Calculated properties

We ran DFT (PBEsol) on HgBaKSb (#216) (remark: doubtful) and found that its one-third of the trace of the high-frequency dielectric tensor is 18.01 and its mean long-wavelength refractive index is 4.243.
We ran HLE16 on Ca$_{4}$H$_{6}$BrCl (#12) ((010) plane strained biaxially by -0.75%) and found that its one-third of the trace of the high-frequency dielectric tensor is 4.200 and its mean long-wavelength refractive index is 2.049.
We ran DFT (PBEsol) on GaYSc$_{2}$N$_{4}$ (#12) (remark: doubtful) and found that its one-third of the trace of the high-frequency dielectric tensor is 10.23 and its mean long-wavelength refractive index is 3.198.
We ran r2SCAN+D3(BJ)-ATM on SrBa$_{2}$O$_{3}$ (#71) (+3% strain applied along the [010] axis) and found that its one-third of the trace of the high-frequency dielectric tensor is 3.778 and its mean long-wavelength refractive index is 1.944.